Calculated properties

At the DFT (LDA) level, YFI2 (P63/mmc) (remark: without LO-TO splitting) shows a highest phonon wavenumber at q = 0 (without LO–TO splitting) of 307 cm^-1.
At the PET-MAD-S 1.6 (machine-learned potential) level, ZnNbSc2 (P4/mmm) (remark: without LO-TO splitting) shows a highest phonon wavenumber at q = 0 (without LO–TO splitting) of 211 cm^-1.